Computed values

- methylated amorphous SiO₂ with 2.8 × 10¹⁴ Si-CH₃/cm² and 1.4 × 10¹⁴ OH/cm² (SiOCH model), reaction O-H* + Ru(tmm)(CO)3 → O-Ru(CO)3(tmm·H)* (Ru(tmm)(CO)3 = tricarbonyl(trimethylenemethane)ruthenium) at a full inhibitor layer of (tert-butyl)(dimethylamino)dimethylsilane (bound by SiMe2(tBu)(NMe2) + H* → SiC6H15* + C2H7N; 0.7 per nm²), simulation cell cross-section 1.45 nm²: r2SCAN+rVV10 (remark: one patch of a glass that a learned potential made; the slab may have a lower form) Bader charge of the reacting O atom at the transition state -1.43 e, Bader charge of the reacting H atom at the transition state 0.50 e, Bader charge of the reacting Ru atom at the transition state 1.03 e, Bader charge of the reacting C atom at the transition state -0.18 e
- amorphous HfO₂ with 6.7×10¹⁴ OH/cm², trichloro(cyclopentadienyl)hafnium adsorbed on a full inhibitor layer of butanethiol (bound by BuSH + OH* → C4H9S* + H2O; 3.3 per nm²), less one molecule per cell,, supercell area 1.19 nm², p_gas = 10 Pa: transition-state theory on rev-vdW-DF2//r2SCAN+rVV10 (remark: not checked against measurements; one patch of a glass that a learned potential made; with estimated vibrations) log10 of the equilibrium fractional coverage by the intact molecule, ignoring reactions (250 °C) -1.7
- clean TiN(100), Mo(CO)6 adsorbed on a full inhibitor layer of hexafluoroacetylacetone (enol) (bound by Hhfac → C5HO2F6* + ½ H2; 2.8 per nm²), simulation cell cross-section 1.78 nm²: transition-state theory on optB88-vdW//r2SCAN+rVV10 (remark: not checked against measurements; its electronic state is in doubt; with estimated vibrations) log10 of the rate constant of molecular desorption in s⁻¹ (150 °C) 11.3, log10 of the rate constant of molecular desorption in s⁻¹ (250 °C) 12.3, log10 of the rate constant of molecular desorption in s⁻¹ (350 °C) 13.0
- bare (110) face of tungsten, reaction [C4H9S]* + HfCl4 → Cl* + [C4H9S]HfCl3 at a full inhibitor layer of butanethiol (bound by BuSH → C4H9S* + ½ H2; 6.1 per nm²), supercell area 1.48 nm², p_gas = 10 Pa: transition-state theory on rev-vdW-DF2//r2SCAN+rVV10 (remark: not checked against measurements; from a constrained structure, not a true saddle; the final products' energy is unknown; the top may be a constrained point on the way into the layer; with estimated vibrations) log10 of the net rate per site in s⁻¹, ignoring competing reactions (150 °C) -48.9, log10 of the net rate per site in s⁻¹, ignoring competing reactions (250 °C) -39.8, log10 of the net rate per site in s⁻¹, ignoring competing reactions (350 °C) -33.5
- bare (0001) face of ruthenium, reaction NiCp2 → Ni(C5H5)* + C5H5* (NiCp2 = bis(cyclopentadienyl)nickel) at a full inhibitor layer of (dimethylamino)trimethylsilane (bound by SiMe3(NMe2) → SiC5H14N* + ½ H2; 1.9 per nm²), simulation cell cross-section 1.57 nm²: rev-vdW-DF2//r2SCAN+rVV10 (remark: not checked against measurements; from a constrained structure, not a true saddle; the inhibitors move aside, over an unknown barrier; the top may be a constrained point on the way into the layer) transition-state energy (relative to the separated reactants) 0.48 eV, shift of the transition-state energy by the inhibitor (inhibited less uninhibited surface, each at its best site) 4.01 eV